Computed values

(010) Co2La2Mg surface (Immm), t_film = 11.4 Å by DFT (LDA) -> vacuum work function 3.54 eV
LiScZrCoCu2Al3 (Pm) by PET-OMat-S (machine-learned potential) (remark: doubtful: the cell and its end members may not have kept one structure) -> alloy formation enthalpy from the Amm2 parent compounds Sc2ZrCoCu2Al3 and Li2ZrCoCu2Al3 17.30 meV atom⁻¹